Simulation summary

When gaseous Ti(SH) (name: (sulfanyl)titanium) is calculated with binary-encounter-Bethe (BEB) theory on Hartree-Fock orbitals with an ωB97M-V threshold (remark: not checked against measurements; its ionization threshold is unsure; Hartree-Fock's electronic state may differ from DFT's), the total electron-impact ionization cross section at 50 eV is 9.02 Å², the total electron-impact ionization cross section at 70 eV is 8.88 Å², the total electron-impact ionization cross section at 100 eV is 8.21 Å², the total electron-impact ionization cross section at 200 eV is 6.16 Å², the total electron-impact ionization cross section at 500 eV is 3.51 Å² and the total electron-impact ionization cross section at 1000 eV is 2.11 Å².

We ran binary-encounter-Bethe (BEB) theory on Hartree-Fock orbitals with an ωB97M-V threshold on gaseous Ru(EtCp)(CO) (name: carbonyl(ethylcyclopentadienyl)ruthenium) (remark: not checked against measurements; Hartree-Fock's electronic state may differ from DFT's) and found that its total electron-impact ionization cross section at 50 eV is 22.3 Å², its total electron-impact ionization cross section at 70 eV is 23.9 Å², its total electron-impact ionization cross section at 100 eV is 23.5 Å², its total electron-impact ionization cross section at 200 eV is 19.0 Å², its total electron-impact ionization cross section at 500 eV is 11.3 Å² and its total electron-impact ionization cross section at 1000 eV is 6.91 Å².

When gaseous Mg(EtCp) (name: (ethylcyclopentadienyl)magnesium) is calculated with binary-encounter-Bethe (BEB) theory on Hartree-Fock orbitals with an ωB97M-V threshold (remark: not checked against measurements), the total electron-impact ionization cross section at 50 eV is 18.7 Å², the total electron-impact ionization cross section at 70 eV is 19.2 Å², the total electron-impact ionization cross section at 100 eV is 18.3 Å², the total electron-impact ionization cross section at 200 eV is 14.1 Å², the total electron-impact ionization cross section at 500 eV is 8.11 Å² and the total electron-impact ionization cross section at 1000 eV is 4.88 Å².

We ran binary-encounter-Bethe (BEB) theory on Hartree-Fock orbitals with an ωB97M-V threshold on gaseous Mo(C2Me2)(CO)4 (name: (2-butyne)tetracarbonylmolybdenum) (remark: not checked against measurements; Hartree-Fock's electronic state may differ from DFT's) and found that its total electron-impact ionization cross section at 50 eV is 22.0 Å², its total electron-impact ionization cross section at 70 eV is 24.1 Å², its total electron-impact ionization cross section at 100 eV is 24.1 Å², its total electron-impact ionization cross section at 200 eV is 19.9 Å², its total electron-impact ionization cross section at 500 eV is 12.1 Å² and its total electron-impact ionization cross section at 1000 eV is 7.45 Å².

When gaseous Ru(CO) (name: carbonylruthenium) is calculated with binary-encounter-Bethe (BEB) theory on Hartree-Fock orbitals with an ωB97M-V threshold (remark: not checked against measurements; Hartree-Fock's electronic state may differ from DFT's), the total electron-impact ionization cross section at 50 eV is 8.87 Å², the total electron-impact ionization cross section at 70 eV is 9.35 Å², the total electron-impact ionization cross section at 100 eV is 9.23 Å², the total electron-impact ionization cross section at 200 eV is 7.59 Å², the total electron-impact ionization cross section at 500 eV is 4.62 Å² and the total electron-impact ionization cross section at 1000 eV is 2.84 Å².

When gaseous RhCp(C2Me2)(CO) (name: (2-butyne)(carbonyl)(cyclopentadienyl)rhodium) is calculated with binary-encounter-Bethe (BEB) theory on Hartree-Fock orbitals with an ωB97M-V threshold (remark: not checked against measurements; Hartree-Fock's electronic state may differ from DFT's), the total electron-impact ionization cross section at 50 eV is 26.2 Å², the total electron-impact ionization cross section at 70 eV is 28.0 Å², the total electron-impact ionization cross section at 100 eV is 27.6 Å², the total electron-impact ionization cross section at 200 eV is 22.3 Å², the total electron-impact ionization cross section at 500 eV is 13.3 Å² and the total electron-impact ionization cross section at 1000 eV is 8.12 Å².

We ran binary-encounter-Bethe (BEB) theory on Hartree-Fock orbitals with an ωB97M-V threshold on gaseous Ni(PMe3) (name: (trimethylphosphine)nickel) (remark: not checked against measurements; its ionization threshold is unsure; Hartree-Fock's electronic state may differ from DFT's; a ground state's spin is unsure) and found that its total electron-impact ionization cross section at 50 eV is 13.9 Å², its total electron-impact ionization cross section at 70 eV is 14.9 Å², its total electron-impact ionization cross section at 100 eV is 14.8 Å², its total electron-impact ionization cross section at 200 eV is 12.3 Å², its total electron-impact ionization cross section at 500 eV is 7.63 Å² and its total electron-impact ionization cross section at 1000 eV is 4.76 Å².

When gaseous Mo(NtBu)Me (name: (tert-butylimido)(methyl)molybdenum) is calculated with binary-encounter-Bethe (BEB) theory on Hartree-Fock orbitals with an ωB97M-V threshold (remark: not checked against measurements; Hartree-Fock's electronic state may differ from DFT's), the total electron-impact ionization cross section at 50 eV is 19.5 Å², the total electron-impact ionization cross section at 70 eV is 20.6 Å², the total electron-impact ionization cross section at 100 eV is 20.0 Å², the total electron-impact ionization cross section at 200 eV is 15.9 Å², the total electron-impact ionization cross section at 500 eV is 9.35 Å² and the total electron-impact ionization cross section at 1000 eV is 5.67 Å².